Computed values

Ba4Au2S4BrCl [P2/m]; HSE06 (remark: doubtful: the cells may differ in a second way, such as a distortion that only some of them made, so their differences needn't come from the stated change); directionally averaged hole effective mass (harmonic mean) 1.064 m0
Ir3InAl2 [P4/mmm], (110) surface, 4.2 Å film; MS1; workfunction 4.94 eV
BaPd2S4 [P2_1/m, No. 11]; GW (G0W0@r2SCAN); computed widest band gap in the vicinity of the Fermi level 1.754 eV; computed ε(lowest unoccupied) − ε(highest occupied) 1.754 eV
Sn3S2Se4, sheet; LDA; CBM depth below vacuum 5.46 eV